First-principles data

BiScO4 (I41md), (100) surface / band alignment in G0W0 (on r²SCAN's bands) / IP (G0W0) 8.74 eV / depth of the G0W0 conduction band minimum below the vacuum level at the most stable surface 7.20 eV